Calculated properties

Task: estimate the HSE06 on r2SCAN geometries result for an O atom (bonded to 1 In and 3 Zn; 3.90 Å from the defect) at an O vacancy holding one H (charge -1; as H on metal; the missing O was bonded to 4 In; nearest metals In at 1.7 Å, In at 2.2 Å, In at 2.3 Å, In at 2.6 Å and In at 3.7 Å) in amorphous 5:1:6 indium-gallium-zinc oxide (remark: such values missed their lab check; a learned potential made the glass; it may ionize in a larger cell; metals trap two of the electrons, and in HSE06 such forms are almost never as stable as charge +1; the sign means little, as η is near 1).
Answer: nuclear quadrupole coupling constant C_Q of ¹⁷O 2.08 MHz

Task: estimate the DFT (PBEsol) result for rutile-phase TiO<sub>2</sub> doped substitutionally with 1 Sc in place of Ti and interstitially with 1 H per 8 formula units (most favorable arrangement found, P1 symmetry, no external stress) (remark: not checked against measurements).
Answer: frequency of the lowest optical mode at Γ in the 25-atom cell without LO-TO splitting 71 cm^-1 and Gamma-point frequency of the top optical branch (25-atom cell, nonanalytic term omitted) 3230 cm^-1

Task: estimate the PBE0-D3(BJ)//ωB97X-D3(BJ) result for the gas-phase proton-transfer reaction SiF<sub>4</sub> + HI → SiF<sub>3</sub>I + HF.
Answer: molar reaction enthalpy Δ<sub>r</sub>H at T = 298 K 71.9 kJ/mol

Q: What does DFT (r2SCAN) give for a Ga atom (bonded to 4 O; 3.21 Å from the defect) at an O vacancy (charge 0; the missing O was bonded to 2 In and 1 Zn; nearest metals In at 1.3 Å, In at 2.2 Å, Zn at 2.8 Å, Ga at 3.2 Å and In at 3.5 Å) in amorphous 3:1:1 indium-gallium-zinc oxide (remark: not checked against measurements; a learned potential made the glass; includes a lasting rearrangement of the glass; with the core hole its sign may differ)?
A: The initial-state Ga 1s core-level shift (CLS) from the mean Ga binding energy in the defect-free film is 0.24 eV and the initial-state Ga 1s core-level shift (CLS) from the same atom's binding energy in the pristine structure is 0.28 eV.

Task: estimate the r2SCAN+rVV10 result for the reaction SiH3(NiPr2) → SiH2(NiPr2)* + H* (SiH3(NiPr2) = (diisopropylamino)silane) at a full inhibitor layer of (dimethylamino)trimethylsilane (bound by SiMe3(NMe2) → SiC5H14N* + ½ H2; 1.9 per nm²), less one molecule per cell, on bare Ru(0001) surface (1.57 nm² supercell) (remark: not checked against measurements).
Answer: reaction energy to the adsorbed products, relative to the separated reactants -4.08 eV

Q: What does ωB97M-V//PBE0-D3(BJ) give for gaseous ZrH2 (remark: a ground state's spin is unsure)?
A: The ground-state spin multiplicity (2S+1) is 3.

Q: What does DFT (r2SCAN) give for Hf<sub>0.5</sub>Zr<sub>0.5</sub>O<sub>2</sub> with the monoclinic P21/c structure and dual cation substitution by La (12.5%) and W (6.25%) (unstressed, disorder represented by a single Hf<sub>13</sub>Zr<sub>13</sub>La<sub>4</sub>W<sub>2</sub>O<sub>64</sub> quasirandom cell) (remark: not checked against measurements; the monoclinic phase is strongly distorted)?
A: The calculated band gap E<sub>g</sub> (counting any defect levels) is 3.16 eV.

Task: estimate the PBE0-D3(BJ)//ωB97X-D3(BJ) result for dissociative electron capture by gaseous ReOF to give ReO + F⁻ (remark: not checked against measurements; a ground state's spin is unsure; lacks the spin-orbit correction).
Answer: thermochemical threshold E<sub>th</sub>(0 K) 2.64 eV

Task: estimate the CCSD(T)//ωB97X-D3(BJ) result for the gas-phase dissociative electron attachment e⁻ + InH2Me → InH2 + CH3⁻ (remark: not checked against measurements).
Answer: thermochemical threshold E<sub>th</sub>(0 K) 2.68 eV

Task: estimate the ωB97M-V//ωB97X-D3(BJ) result for ion-pair dissociation of gaseous Si(SiCl<sub>3</sub>) into Si⁺ and SiCl<sub>3</sub>⁻ by electron impact (remark: not checked against measurements).
Answer: thermochemical threshold E<sub>th</sub>(0 K) 7.67 eV

Task: estimate the DFT (PBEsol) result for GaN (wurtzite), Ca content 16.7% and Sn content 16.7% of cation sites (unstressed, disorder represented by a single Ga<sub>32</sub>Ca<sub>8</sub>Sn<sub>8</sub>N<sub>48</sub> quasirandom cell) (remark: the same calculation in r2SCAN+rVV10 missed its lab check; the gap is narrow, which makes responses unsure).
Answer: high-frequency dielectric constant perpendicular to the c axis 6.78 and high-frequency relative permittivity ε<sub>∞</sub> along c 7.01

Task: estimate the LAK on r2SCAN geometries result for an O atom (bonded to 1 Ga and 2 Zn; 2.85 Å from the defect) at interstitial H (charge +1; as a hydroxyl; nearest metals Zn at 2.3 Å, Zn at 2.4 Å, Zn at 2.5 Å, In at 2.5 Å and In at 2.7 Å) in amorphous InGaZnO<sub>4</sub> (remark: such values missed their lab check; a learned potential made the glass).
Answer: nuclear quadrupole coupling constant C_Q of ¹⁷O -4.31 MHz